Computed values

HSE06 (relaxed in HSE06) + transition-state theory with r2SCAN prefactors gives H interstitial in amorphous InGaZnO4 (cooling rate 270 K/ps) (168-atom supercell, sample 1) (remark: a learned potential made the glass; the activation energy is too high, to judge by measurements) a log10 of the diffusivity's Arrhenius prefactor in cm²/s (charge +1, 100 to 400 °C) of -0.9.